Al (space group Fm-3m), F trapped at a vacancy, F next to 3 Al, including the vacancy's formation, F taken from HF with release of H2 by r²SCAN (remark: not checked against measurements) -> energy of solution ΔE_sol (ZPE not included) 0.37 eV, ZPE-corrected solution energy 0.30 eV
gaseous SiCl(OH), name: chloro(hydroxo)silicon by binary-encounter-Bethe (BEB) theory on Hartree-Fock orbitals with an ωB97M-V threshold (remark: not checked against measurements) -> electron-impact ionisation rate coefficient for Maxwellian electrons at kT = 2 eV 1.9e-16 m³/s, electron-impact ionisation rate coefficient for Maxwellian electrons at kT = 3 eV 1.6e-15 m³/s, electron-impact ionisation rate coefficient for Maxwellian electrons at kT = 5 eV 1.1e-14 m³/s, electron-impact ionisation rate coefficient for Maxwellian electrons at kT = 10 eV 5.5e-14 m³/s
elementary step Al(CH3)2* + TiI4* → Al(CH3)2I* + TiI3* on Al-terminated Al3Ti(110) by optB88-vdW//rev-vdW-DF2 (remark: the same calculation in rev-vdW-DF2 missed its lab check; the saddle is only one stage's, and another may be higher; DFT didn't follow the whole path; further bonds break past the saddle) -> activation barrier from reactants adsorbed at infinite separation 0.18 eV
solid C4H9F3Ge (SMILES [CH3][Ge]([CH3])([CH3])[C](F)(F)F), molecular solid, space group: P21/m, formula units per primitive cell: 2, packing: hypothetical, from the Si analog by rev-vdW-DF2 (remark: this method missed its lab check on differences between like compounds; probably too high, as the crystal has no thermal expansion or disorder) -> Δ_subS at 298 K and 1 bar 169 J/(mol K)
Ca + Re system (two neutral atoms in free space), lowest electronic state found, relative to the separated-atom limit by scalar-relativistic MP2 (remark: not checked against measurements) -> interaction potential at an internuclear distance of 0.7 Å 636.6 eV, interaction potential at an internuclear distance of 0.8 Å 376.8 eV, interaction potential at an internuclear distance of 0.9 Å 227.9 eV
SiH4 on Si-terminated CoSi2(111) by detailed balance with unit sticking on optB88-vdW//rev-vdW-DF2 (remark: the same calculation in rev-vdW-DF2 missed its lab check on binding energies; an adsorbed state has a lower form, perhaps behind a barrier) -> log10(k_des/s⁻¹) at 200 °C 11.3, log10(k_des/s⁻¹) at 300 °C 11.6, log10(k_des/s⁻¹) at 400 °C 11.7
HCl adsorbed on Co(0001) by detailed balance with unit sticking on optB88-vdW//rev-vdW-DF2 (remark: the same calculation in rev-vdW-DF2 missed its lab check on binding energies) -> log10(k_des/s⁻¹) at 200 °C 11.3, log10(k_des/s⁻¹) at 300 °C 11.7, log10(k_des/s⁻¹) at 400 °C 11.9
diffusion of the Co self-interstitial along the coincidence interface of B20 CoSi(001) with two sheets of graphene, 4:15 surface unit cell match, twist angle 15°, graphene strain 0.8% and -3% by r2SCAN+rVV10 (remark: the same calculation in r2SCAN missed its lab check; an idealized interface; the host has moments that may be an artifact; not relaxed in its magnetic state; the interface was relaxed in a higher electronic state) -> segregation energy relative to the same defect in bulk CoSi (negative = favourable) -4.29 eV